Computed values

According to DFT-r2SCAN, LiGaSi2N4 (space group Pm) has a magnetic moment per atom of 0.00 μB/atom.

At the DFT-r2SCAN level, LuPt$_2$Si$_2$ (space group P4/nmm, #129) shows a magnetic moment per atom of 0.00 μB/atom.